Computed values

Q: What does RPBE give for an ordered alloy with Re on 1 of 16 Ru sites in Ru (ruthenium) (space group P63/mmc, No. 194) (neutral Ru15Re cell of symmetry P-6m2)?
A: The mean a-axis lattice parameter in terms of the host cell is 2.738 Å and the mean c lattice constant per host cell is 4.321 Å.

Task: estimate the RPBE result for an ordered alloy with Ga on 1 of 16 Ge sites in Ge (germanium) (space group Fd-3m, No. 227) (neutral Ge15Ga cell of symmetry R3m).
Answer: mean a-axis lattice parameter in terms of the host cell 5.814 Å

Task: estimate the RPBE result for an ordered alloy with P on 1 of 16 Cu sites in Cu (copper) (space group Fm-3m, No. 225) (neutral Cu15P cell of symmetry Im-3m).
Answer: mean a-axis lattice parameter in terms of the host cell 3.675 Å